ωB97M-V//PBE0-D3(BJ) predicts that the gas-phase reaction SiH3Me + HF → SiH3F + CH4 has a reaction enthalpy at 298 K of -126.8 kJ/mol, a Gibbs energy of reaction at 298 K and 1 bar of -126 kJ/mol, a Gibbs energy of reaction at 500 K and 1 bar of -124 kJ/mol and a Gibbs energy of reaction at 700 K and 1 bar of -121 kJ/mol.

DD-r²SCAN gives a Wᵢ center in GaN (net magnetization 1 μB (q = +5), 0 μB (q = +4)) (remark: an unsure charge correction; such values missed their lab check) an emission width at 0 K (electron capture at charge +5) of 0.43 eV.

DFT (r2SCAN) gives tetragonal (P42/nmc) HfO2 with V on 12.5% of the cation sites and N on 6.25% of the anion sites (stress-free, one quasi-random Hf28V4O60N4 cell) (remark: the same calculation in r2SCAN+rVV10 missed its lab check; the tetragonal cell is distorted, and is tetragonal only on average) an energy relative to the polar Pca21 phase of 9.1 meV per formula unit.

r²SCAN on r²SCAN+rVV10 geometries gives a C atom (in C6O6W; bonded to O and W, and to N of the surface) of reacted W(CO)6 (inserted into a surface Si-N bond) on amorphous Si₃N₄ bearing 4.3 NH₂ groups and 4.3 NH groups per square nanometer (0.86 nm⁻² coverage) (remark: one small patch, and a learned potential made the glass; the surface is metastable, as it has a lower form; other products may be lower) a Bader charge of C (ground state) of 1.03 e.